amorphous Si75Al19B6 oxynitride with 22% N / r²SCAN+rVV10 (remark: a learned potential made the glass) / density: 2.494 g/cm³ / Young's modulus: 102 GPa / mean coordination of the cations: 3.92 / mean bond length: 1.667 Å / formation energy: -2.46 eV/atom